First-principles data

ionizing electron–PH2(OH) collision in the gas phase that yields the PH2 cation, a neutral OH fragment and 2 free electrons; PBE0-D3(BJ)//ωB97X-D3(BJ) (remark: not checked against measurements); thermochemical threshold at 0 K: 13.64 eV
amorphous indium gallium zinc oxide with an atomic ratio of In:Ga:Zn = 5:1:3, O atom (bonded to 2 In, 1 Ga and 1 Zn; 2.83 Å from the defect) at an O vacancy holding two H (charge 0; as two H on metals; the missing O was bonded to 2 In and 1 Zn; nearest metals In at 2.1 Å, In at 2.1 Å, Zn at 2.2 Å, In at 3.2 Å and Zn at 3.2 Å); HSE06 on r²SCAN geometries (remark: such values missed their lab check; a learned potential made the glass); C_Q (e²qQ/h) of ¹⁷O: 2.90 MHz
W2NiP3 in C2/m, No. 12, r2SCAN structure, axes b < c < a; LAK; resistivity times electron mean free path (same λ for all states, from the directional mean of the conductivity): 22.4 ×10⁻¹⁶ Ω m²
Si-doped wurtzite ZnO with Si on 2.08% of cation sites and charge-compensating vacancies on 2.08% of cation sites, stress-free, one quasi-random Zn46SiO48 cell; DFT-HSE06 (remark: not checked against measurements); static dielectric constant perpendicular to c at fixed strain: 8.39; κ_33 (static, fixed strain): 9.43
wurtzite gallium mononitride, Ta(Ga), in its lowest form at each charge; DD-r²SCAN (remark: not checked against measurements); relaxation volume in charge state +1 with the Fermi level at the valence band maximum: 6.1 Å³; relaxation volume in charge state +1 with the Fermi level at the conduction band minimum: 12.1 Å³; dE_f/dε_∥ ((001) biaxial strain, tension positive, charge state +1, E_F = E_VBM): -195 meV/%; strain derivative of the defect formation energy for uniaxial stress along [100] (tensile strain positive), charge state +1, E_F at the VBM, minimum over defect orientations: -88 meV/%; max ∂E_form/∂ε for [100] uniaxial stress, tension positive, maximum taken over orientations, charge state q = +1, ε_F = VBM: -54 meV/%
amorphous indium gallium zinc oxide with an atomic ratio of In:Ga:Zn = 1:2:1, Zn atom (bonded to 4 O; to 5 O without the defect; 2.53 Å from the defect) at an O vacancy holding one H (charge +1; as H on metal; the missing O was bonded to 1 In, 1 Ga and 1 Zn; nearest metals Ga at 1.8 Å, In at 2.1 Å, Zn at 2.5 Å, Ga at 2.8 Å and Zn at 3.4 Å); HSE06 on r²SCAN geometries (remark: such values missed their lab check; a learned potential made the glass); ⁶⁷Zn quadrupolar coupling constant C_Q: -30.8 MHz
SiHF2(ads) → SiHF(ads) + F(ads) on NiSi(010) (Ni/Si termination, b < a < c); rev-vdW-DF2 (remark: this method missed its lab check); intrinsic activation energy of the surface step, from the adsorbed reactant: 0.17 eV
Ru at the Σ11 (332)[1-10] symmetric tilt grain boundary of fcc Cu, one solute atom per 1.20 nm²; DFT-r2SCAN (remark: not checked against measurements); energy change on moving the solute from a substitutional site in bulk Cu to the free-surface site where cleavage leaves it: 0.38 eV
amorphous Al2O3 with 7.2 OH per nm², reaction AlMe3 → AlMe2* + Me* (AlMe3 = trimethylaluminium) at a full inhibitor layer of bis(dimethylamino)dimethylsilane (bound by SiMe2(NMe2)2 + H* → SiC4H12N* + C2H7N; 1.8 per nm²), less one molecule per cell,, 1.11 nm² cell; optB88-vdW//r²SCAN+rVV10 (remark: not checked against measurements; one patch of a glass that a learned potential made; the slab has a lower form); TS energy relative to separated reactants: -1.41 eV; ΔE‡ (from the adsorbed state): 0.34 eV; increase in TS energy caused by the inhibitor, relative to the uninhibited surface, each at its best site: -0.23 eV; adsorbed-product state energy with respect to the isolated reactants: -1.93 eV
α-cristobalite SiO2(101) with 4.9 single silanols per nm², band of the symmetric Si-Cl stretch of Cl bonded to Si (mixed with the skeletal bend at Si bonded to C, two Cl and O; one mode per cell) at the reacting site after the step O-H* + Si(nPr)Cl3 → O-Si(nPr)Cl2* + HCl, 1.6 nm² cell; DFT-PBEsol (remark: not checked against measurements; the product may have lower forms); integrated IR absorption intensity per cell, polarised along the surface normal: 12 km/mol
anatase TiO2 supercell of 8 formula units with 1 Al and 1 P substituting for Ti, lowest arrangement found, stress-free, space group P1, the ideal anatase cell's axes a ≤ b; DFT-PBEsol (remark: not checked against measurements; the cell is polar, so this may be a frozen ferroelectric's response; includes local shifts around the defects); ionic dipole moment per unit volume from formal charges: 18.7 μC cm⁻²
one Y atom on free-standing monolayer 1T-HfSe2 with one Se vacancy in the upper face; rev-vdW-DF2 on r²SCAN+rVV10 geometries (remark: the same calculation in r2SCAN+rVV10 missed its lab check; may not be converged); relative energy of the permeation transition state (reference: isolated atom): -2.35 eV; ΔE_TS for passing through the sheet (ref. adatom on pristine sheet): 2.00 eV
gas-phase ligand exchange Al(CH3CH(CH3)O)(CH3)2 + AlCl3 → Al(CH3)2Cl + Al(CH3CH(CH3)O)Cl2; CCSD(T)//ωB97X-D3(BJ) (remark: not checked against measurements); enthalpy of reaction at 298 K: -13.7 kJ mol⁻¹
gaseous ReO3(OMe), name: methoxotrioxorhenium; binary-encounter-Bethe (BEB) theory on Hartree-Fock orbitals with an ωB97M-V threshold (remark: not checked against measurements; Hartree-Fock's electronic state may differ from DFT's); maximum total electron-impact ionization cross section: 11.0 Å²; E(σ_max) for electron-impact ionization: 98 eV
Al(N(CH3)2)2(iPr-amd) adsorbed on Al/Ni-terminated NiAl(110), iPr-amd: N,N'-diisopropylacetamidinate; rev-vdW-DF2; nearest surface Ni distance from adsorbate Al: 2.73 Å; d_min(Al_ads-Al_surf): 3.10 Å; nearest surface Al distance from adsorbate N: 2.04 Å; r(Al–C) within the adsorbate: 2.48 Å; largest C-C bond length inside the adsorbate: 1.54 Å; maximum Al–N bond distance in the adsorbate: 2.22 Å
gas-phase dissociative electron attachment e⁻ + ZnEtI → ZnEt + I⁻; CCSD(T)//ωB97X-D3(BJ) (remark: not checked against measurements); thermochemical threshold at 0 K: 0.52 eV
the gas-phase dissociation Ga(iPr) → Ga + iPr; B2GP-PLYP-D3(BJ)//ωB97X-D3(BJ) (remark: not checked against measurements); bond strength (BDE, 0 K): 2.25 eV
diamond-cubic germanium, N(Ge), in its lowest form at each charge; DFT-r2SCAN; V_rel (q = 0): -21.7 Å³; slope of the defect formation energy versus biaxial strain in the (001) plane (tensile positive) for charge state 0: 127 meV/%; strain derivative of the defect formation energy under uniaxial tension along [110], charge state 0: 62 meV/%
electron-impact fragmentation of AlH2(SH) gas into the positive ion AlH2⁺ and the negative ion SH⁻; r²SCAN-D4//ωB97X-D3(BJ) (remark: not checked against measurements); thermochemical threshold at 0 K: 9.07 eV
hydroxylated monoclinic ZrO2(-111) with 4.5 bridging OH/nm², reaction O-Zr(C5H5)(NMe2)2* + H2O → O-Zr(C5H5)(NMe2)(OH)* + HNMe2 (co-reactant's ligand exchange; following O-H* + ZrCp(NMe2)3 → O-Zr(C5H5)(NMe2)2* + HNMe2; the grafted Zr is bonded to two O of the surface), 1.33 nm² cell; r²SCAN+rVV10; transition-state interatomic distance of the H–N bond made in the reaction: 1.48 Å; transition-state interatomic distance of the Zr–O bond made in the reaction: 2.26 Å; R(O-H) in the transition-state geometry, bond broken: 1.07 Å; TS bond length of the shorter of the two Zr–N bonds that are cleaved: 2.38 Å; TS bond length of the longer of the two Zr–N bonds that are cleaved: 2.98 Å; lower bound on ν‡ (imaginary mode, absolute value): 231 1/cm
Pb-doped polar orthorhombic HfO2 (Pca2₁) with Pb on 6.25% of cation sites and charge-compensating vacancies on 3.12% of O sites, stress-free, one quasi-random Hf30Pb2O62 cell, uniform polarization reversal with oxygen crossing the cation planes, through Pbcm; DFT (LDA) (remark: not checked against measurements); barrier height for polarization switching: 138.3 meV per formula unit; relative energy of the reversed state (initial state = 0, dopants not redistributed): 0.1 meV per formula unit; spontaneous polarization P_s (half the switched charge along c): 63.9 μC cm⁻²
step in which adsorbed AlH(CH3)2Cl and adsorbed Ir(CO)3 react to give adsorbed Al(CH3)2Cl and adsorbed IrH(CO)3 on Al/Ir-terminated IrAl(110); rev-vdW-DF2; TS Al···H distance (bond cleavage): 2.76 Å; forming H-Ir bond distance at the TS: 1.77 Å; transition-state imaginary-mode wavenumber with immobile slab atoms, sign dropped: 232 1/cm; q_ads(TS), net Bader charge: -0.59 e; zero-point vibrational energy correction to the forward reaction barrier: -0.07 eV
wurtzite aluminium nitride in P63mc, No. 186, Ni(Al), neutral, 3 unpaired electrons, 1e20 defects/cm³, averaged over directions; r²SCAN + T-matrix and Boltzmann transport (remark: this method missed its lab check; leaves out scattering by the defect's spin or reorientation); 300 K lattice thermal conductivity with phonon MFPs boundary-limited to 20 nm: 29.7 W/(m K); 300 K lattice thermal conductivity with phonon MFPs boundary-limited to 100 nm: 63.1 W/(m K); 300 K lattice thermal conductivity with phonon MFPs boundary-limited to 1000 nm: 111 W/(m K)
one Pd atom on free-standing monolayer h-BN with a single B vacancy; RPBE on r²SCAN+rVV10 geometries (remark: the same calculation in r2SCAN+rVV10 missed its lab check); maximum binding energy over all sites, relative to the free atom (positive = bound): 4.97 eV; relative energy of the permeation transition state (reference: isolated atom): -3.32 eV; energy relative to an adatom on the pristine sheet at its deepest site: -4.49 eV; ΔE_TS for passing through the sheet (ref. adatom on pristine sheet): -2.84 eV
H2F3⁻ attack on a SiF3-OSi(OH)3 cluster representing SiO2 with Si–O bond rupture in aqueous medium, 3 further explicit waters, etchant at 1 mol/L, associative path; LC-ωPBE-D3(BJ)/SMD//B3LYP-D4 (remark: this method missed its lab check); ΔG‡(25 °C, largest rise from reactants or any earlier minimum): 21.2 kJ mol⁻¹; common logarithm of the transition-state theory (TST) rate per bond per second in 1 molar etchant at 25 °C: 9.1
reaction Mo(CO)6(gas) + 2 SiH3N(CH3)2(gas) ⟶ MoSi2(solid) + 2 HN(CH3)2(gas) + 6 CO(gas) + 2 H2(gas); CCSD(T) with measured sublimation enthalpies and rev-vdW-DF2's formation energy of the solid; enthalpy of reaction at 298 K: 1.29 eV
hydroxylated monoclinic HfO2(-111), with 2.3 terminal OH and 2.3 bridging OH per nm², C atom (in C12H14Hf; bonded to 3 H and C; 1.1 Å above the adsorbate-free surface's top heavy atom) of the adsorbed product of the step O-H* + O-Hf(MeCp)2(OMe)* → (O)2Hf(MeCp)2* + MeOH (earlier: Hf(MeCp)2Me(OMe) binds at O-H and loses Me as CH4), coverage 0.76 per nm²; r²SCAN on r²SCAN+rVV10 geometries (remark: the product may have lower forms); Bader atomic charge q(C) in the electronic ground state: 0.02 e; atoms-in-molecules (AIM) charge on C with the core vacancy present and its charge counted: -1.13 e; Bader electrons gained by the adsorbate upon core-hole creation (overestimates the charge transfer): 0.12
HfF4 bulk in C2/c, etch reaction HfF4(s) + 3 CF3COOH(g) → HfF(CF3COO)3(g) + 3 HF(g); r²SCAN+rVV10; overall reaction energy, normalised to the number of atoms removed: 3.17 eV
Si dangling-bond defect of the Si_2O≡Si type near the interface of HfSiO4 on Si(001), 0.7 Å into the Si from interface 1, the upper (001) face of Si against HfSiO4, total charge 0, reaction: Si• + H2 → Si-H + H; DFT-r2SCAN (remark: one path at one site in one model; the released atom ends up bonded, not free; the products have a lower arrangement; the same calculation in HSE06 missed its lab check); ΔE_FS vs. DB⁰ + H2(g): 0.03 eV
[Ga(C2H7NO)(OH)(H2O)3]²⁺(aq), octahedral, singlet, ligand bound by 1 alcohol OH and 1 amine N, protonated at coordinated alcohol O; ligand, in any protonation state: ethanolamine; B3LYP-D4/C-PCM with no outer waters; maximum harmonic frequency ω_max: 3814 1/cm
Sr/W co-doped tetragonal ZrO2 (P42/nmc) with 3.12% Sr and 3.12% W on the cation sites, stress-free, one quasi-random Zr30SrWO64 cell; DFT (LDA) (remark: not checked against measurements); pseudocubic short-axis length: 5.044 Å; intermediate pseudocubic lattice parameter: 5.061 Å; longest pseudocubic lattice constant: 5.118 Å
the gas-phase dissociation CF2Cl⁻ → CFCl⁻ + F; ωB97M-V//ωB97X-D3(BJ) (remark: not checked against measurements); ΔE_diss(0 K): 5.01 eV